DFT results

When ordered PbS0.25Se0.5Te0.25 [R3m] (R3m order with 30% unlike pairs) is calculated with DFT-PBEsol, the energy relative to the R3m order with 20% unlike pairs is 0.121 meV/atom.
When Li4Pt5 [I4/mmm] is calculated with DFT-r2SCAN, the density is 12.81 g/cm³, the mean distance to the nearest neighbour is 2.584 Å, the lattice constant a is 8.258 Å, the lattice constant c is 3.813 Å and the mean distance from the Pt site to its 12 nearest neighbours is 2.699 Å.